{"formula": "Pd4CuIn", "sg": "C2/m", "case": "neutral V_Cu defect, 36-atom cell, from the pure elements", "xc": "DFT (PBEsol)", "energy of formation [eV]": 1.4}
{"formula": "Ti3Nb3Al10", "sg": "Cmmm", "case": "neutral V_Al defect (next to 6 Al, 2 Nb and 4 Ti), 32-atom cell, from the pure elements", "xc": "DFT (r2SCAN)", "energy of formation [eV]": 2.7}
{"formula": "β-calcium nitride", "case": "Bi_Ca defect, 1 in 18", "xc": "PET-OMat-S (machine-learned potential)", "energy of substitution [eV]": 2.4}
{"formula": "MgRuO4", "sg": "P2/c", "xc": "DFT (PBEsol)", "compression modulus [GPa]": 143}